Simulation summary

- MgIn2GeO6 in R3, point defect V_O (q = 0) (site 1 of 2), 40-atom cell: evGW@r²SCAN computed widest band gap in the vicinity of the Fermi level 3.455 eV, computed E_LUMO − E_HOMO 3.455 eV
- Cd8S3Se5 in P3m1, As substituting for Se (site 2 of 5), 1 in 15: DFT (r2SCAN) cell length a 4.261 angstrom, c-axis lattice parameter 27.99 angstrom, average of the 4 shortest interatomic distances from the doping site 2.600 angstrom, relative change in mean atomic volume -0.069 %
- NaRuBi2O6 in R3, point defect V_Bi (q = 0) (site 1 of 2), 30-atom cell, from the pure elements: optB88-vdW (remark: doubtful: it includes the strain energy of another functional's geometry) defect formation enthalpy ΔHf 4.3 eV
- Mg6YSc3Co4 in Cm: hybrid DFT (HSE06) (remark: doubtful: the reference from which the result counts may be unsound) ΔE_mix vs. Cmmm Mg3Y2Co2 and Cmmm Mg3Sc2Co2 10.37 meV/atom
- Pd3AgZn in C2/m, point defect Au_Ag, 1 in 6: SCAN+rVV10 near-Fermi-level density of states (DOS, window half-width ≈ 0.4 eV) 0.439 states/eV per atom
- Li2TlAsS4 in I-42m: SevenNet-0 (machine-learned potential) (remark: doubtful: it relaxed to a cell whose proportions differ from the given one's by over 8%) C44 8.16 GPa, polycrystalline Poisson's ratio ν (Hill average) 0.342, polycrystalline longitudinal elastic wave velocity vl 2.928 km/s, transverse wave speed cT in a polycrystalline solid 1.436 km/s, Debye characteristic temperature from elastic data 168.9 K
- Ni7Al in I4/mmm, (100) face, 5.2 Å film: DFT (PBEsol) work function Φ 5.0 eV
- CaYPt4In2 in P-6m2, (11-20) face, 4.5 Å film: DFT (r2SCAN) E_surf 1.2 J/m^2
- ordered InP0.2As0.6Sb0.2 in C2, point defect Ge_As (site 2 of 3), 1 in 9: DFT (r2SCAN) energy of substitution 1.5 eV
- ordered Mg0.4Cd0.6Te in Imm2, (100) face, 9.2 Å film: DFT (r2SCAN) E_surf 0.3 J/m^2
- InAl3P2Sb2 in P3m1: DFT (r2SCAN) E_form -0.4 eV atom⁻¹
- V3Se in Pm-3n: PET-OMat-S (machine-learned potential) E_form -0.2 eV atom⁻¹